Computed values

F(ads) on the Si-terminated (011) face of IrSi, axes b < a < c, the most weakly bound atom of an adsorbed layer of 5.1 F atoms/nm² (4 per cell), with the others left on the surface, most stable site by rev-vdW-DF2 => F height above the topmost atoms of the clean surface 1.75 Å, r(F–nearest Si) 1.62 Å, distance between F and its nearest F neighbour in the adsorbed layer 3.69 Å, net charge on fluorine (Bader partitioning) -0.82 e
activated complex for fluorine diffusion into the (111) face of NiSi terminated by nickel and silicon, axes b < a < c, the most weakly bound atom of an adsorbed layer of 5.2 F atoms/nm² (4 per cell), with the others left on the surface, between its most stable site up to 2.15 Å deep and that 2.15 to 4.3 Å deep by rev-vdW-DF2 => F height above the topmost atoms of the clean surface -3.07 Å, r(F–nearest Si) 1.71 Å, r(F–nearest Ni) 1.90 Å, distance between F and its nearest F neighbour in the adsorbed layer 4.96 Å